Calculated properties

[transition-state theory with Eckart tunneling on PW6B95-D3(BJ)//ωB97X-D3(BJ)] the gas-phase insertion WOF4 + SiF2 → WO(SiF3)F3 (remark: the same calculation in ωB97M-V missed its lab check on rates; overstated, as the saddle lies below the reactants; may be far slower at low pressure): common logarithm of the high-pressure limiting rate coefficient in cm³ molecule⁻¹ s⁻¹ at 100 °C = -13.7, common logarithm of the high-pressure limiting rate coefficient in cm³ molecule⁻¹ s⁻¹ at 200 °C = -13.8, common logarithm of the high-pressure limiting rate coefficient in cm³ molecule⁻¹ s⁻¹ at 300 °C = -13.9, common logarithm of the high-pressure limiting rate coefficient in cm³ molecule⁻¹ s⁻¹ at 400 °C = -13.9